crystal & symmetry & method & result \\
\hline
Ge3As4 & P-43m & r2SCAN meta-GGA & stiffness coefficient c11 91.3 GPa; stiffness coefficient c12 37.4 GPa; stiffness coefficient c44 43.0 GPa \\
AgZn6Al2 & C2/m & r2SCAN meta-GGA & heat of formation 0.02 eV per atom \\
Ti3PtGa2 & P4/mmm & r2SCAN meta-GGA & normalized volume derivative of the magnetic moment, (V/M)(dM/dV) 1.57; K 145 GPa \\
InSn3Se4 & P4/mmm & r²SCAN+rVV10 & imaginary part of the dielectric constant due to interband transitions at 3 eV 19; imaginary part of the dielectric constant due to interband transitions at 5 eV 4.9 \\
SrNp(PO4)2 & Cmce & r2SCAN meta-GGA & magnetic moment per atom 0.00 μ_B/atom \\
TaRu2P & Pnma & r2SCAN meta-GGA & imaginary part of the dielectric constant due to interband transitions at 0.5 eV 19; imaginary part of the dielectric constant due to interband transitions at 0.75 eV 17; imaginary part of the dielectric constant due to interband transitions at 1 eV 20; imaginary part of the dielectric constant due to interband transitions at 1.25 eV 22; imaginary part of the dielectric constant due to interband transitions at 1.5 eV 30; imaginary part of the dielectric constant due to interband transitions at 2 eV 32 \\
IrCuGa & P-6m2 & r2SCAN meta-GGA & iridium 5d density of states at the Fermi energy per eV per iridium atom 0.54; copper 3d density of states at the Fermi energy per eV per copper atom 0.096; gallium 4s density of states at the Fermi energy per eV per gallium atom 0.028; gallium 4p density of states at the Fermi energy per eV per gallium atom 0.17 \\
La5Au2Si2 & Cmce & r2SCAN meta-GGA & imaginary part of the dielectric constant due to interband transitions at 3 eV 9.1; imaginary part of the dielectric constant due to interband transitions at 5 eV 8.4 \\
Mg5NiCu4 & P4/mmm & r2SCAN meta-GGA & shear modulus μ 39.8 GPa; elastic modulus (E) 102 GPa; Poisson coefficient 0.29; density 4.84 g cm⁻³; K 79.9 GPa; universal anisotropy factor AU 3.1 \\
CrPd6Au2 & P42/mnm & r2SCAN meta-GGA & density of states at the Fermi energy 1.08 per eV per atom \\
Mg8Rh2Pd & C2/m & r2SCAN meta-GGA & worst-axis ρ0λ 16.6 ×10⁻¹⁶ Ω m² \\
LiAgSe & Fddd & r2SCAN meta-GGA & calculated direct band gap 1.90 eV \\
LaMg11Cu & C2/m & r2SCAN meta-GGA & first-neighbor distance r(Mg–Cu) 2.81 angstrom; minimum Mg–Mg interatomic distance 2.85 angstrom; first-neighbor distance r(La–Mg) 3.57 angstrom \\
SrMg3In9 & C2/m & r2SCAN meta-GGA & ε1 at 633 nm -26; imaginary part of the dielectric function at 633 nm 26 \\
Sr3CaMn2FeO10 & I4mm & HSE06 hybrid DFT & calculated bandgap Eg for a single spin orientation 1.86 eV \\
K2NaAlH6 & Fm-3m & r²SCAN+SOC & hole-band spin splitting 0.00 meV; VB spin-splitting coefficient α 0.00 eV Å; CB spin splitting 0.00 meV; coefficient α of the linear-in-k spin splitting in the conduction band 0.00 eV Å \\